Computed values

Compound	Space group	Case	Theory	Remark	Isotropic ¹⁷⁷Hf hyperfine coupling a [MHz]	Axial ¹⁷⁷Hf hyperfine coupling b (A∥ = a + 2b) [MHz]
HfO2	Pca21	Y on Hf's site next to a vacancy of O, charge +2, spin 1/2, on the O site with 3 Hf at a mean 2.10 Å, about C1 symmetry, nucleus: Hf with 7 O at 2.05 to 2.21 Å, 2.13 Å from the atom with the most spin	r²SCAN on HSE06 geometries	the electron may be partly the host's own; the isotropic part lacks core polarization	-21.2	0.60